Computed values

| Compound | Symmetry | Functional | Modulus of elasticity in shear [GPa] | Young's modulus [GPa] |
|---|---|---|---|---|
| Ni8Fe7Ge8 | F-43m, cubic | DFT-r2SCAN | 50 | 133 |
| Mg4Sr3ON4 | P2/m, monoclinic | DFT-r2SCAN | 56 | 138 |
| alpha-AlLi5O4 | - | DFT-r2SCAN | 59 | 146 |
| In12Sr8BaSe15 | P31m, trigonal | r2SCAN+rVV10 | 23 | 57 |
| Cu2Ni | Immm, orthorhombic | DFT-r2SCAN | 70 | 187 |
| L21 SnMnRh2 | - | DFT-r2SCAN | 69 | 185 |
| InBO2 | R-3 | DFT-r2SCAN | 24 | 58 |
| Ni7Ge3 | C2/m, monoclinic | DFT-r2SCAN | 81 | 212 |
| KGaAs2O7 | P-1 | DFT-r2SCAN | 38 | 92 |
| Na4(BH4)3Br | P-42m | r2SCAN+rVV10 | 14 | 36 |
| SnPd6Ni3Zr2 | P63/mmc, hexagonal | DFT-r2SCAN | 72 | 192 |
| Ir10Sc2NaCsGe4 | P4/mmm, tetragonal | DFT-r2SCAN | 59 | 145 |